First-principles data

crystal; space group; case; theory; remark; binding energy Eb in the most energetically favorable arrangement identified (positive values indicate attraction) [eV]
Ru; P63/mmc; H-N pair (interstitial H and interstitial N), 96-site supercell; r²SCAN; not checked against measurements; 0.009